DFT results

## amorphous InGaZnO4 with a low mass density of 4.75 g cm⁻³, O atom (bonded to 1 In, 2 Ga and 1 Zn; 2.86 Å from the defect) at interstitial H (charge -1; as H on metal; nearest metals Ga at 1.6 Å, Ga at 3.3 Å, Zn at 3.5 Å, Zn at 3.5 Å and Ga at 3.6 Å)
HSE06 on r2SCAN geometries results
remark: such values missed their lab check; a learned potential made the glass; usually not the lowest form at this charge; includes a lasting rearrangement of the glass
¹⁷O NMR quadrupolar coupling parameter C_Q: 2.54 MHz